| compound | symmetry | system | functional | remark | result |
|---|---|---|---|---|---|
| C4PtSi4Sn | P3m1, trigonal | (11-20) biaxial strain, ε = +1% | hybrid DFT (HSE06) | - | D(E) averaged from about 0.2 eV below to about 0.2 eV above EF 0.132 states/eV per atom; E_strain 3.304 meV per atom; avg. in-plane stress (+ = tension) 3.888 GPa |
| Cs2AlH5 | P4/mmm | - | PET-MAD-S 1.6 (machine-learned potential) | - | enthalpy of formation -0.28 eV/atom |
| As3Ga2In4Sb3 | P3m1, trigonal | - | DFT (r2SCAN) | - | computed band gap 0.00 eV |
| V2Ir3Sn | P4/mmm | - | WC | - | computed band gap 0.00 eV |
| Cs2KP | Fm-3m, cubic | - | MN15 | - | computed Eg^dir 2.461 eV |
| BaBiSe3 | C2/m, monoclinic | - | DFT (r2SCAN) | without LO-TO splitting | highest phonon wavenumber at q = 0 (without LO–TO splitting) 237 1/cm |
| ClF2Li3 | P-3m1, trigonal | - | PET-MAD-S 1.6 (machine-learned potential) | - | lowest zone-center optical phonon frequency (negative if imaginary) 106.6 1/cm |
| CdO6Sn2Zn | R3, rhombohedral | - | DFT (r2SCAN) | - | static εr 15.0 |